Crystal & Symmetry & Theory & Remark & Mixing energy relative to BaZn2O3 and CaZn2O3 in the Immm structure [meV/atom] \\
\hline
BaCaZn4O6 & C2/m & r2SCAN & doubtful: the cell and its end members may not have kept one structure & 32.18 \\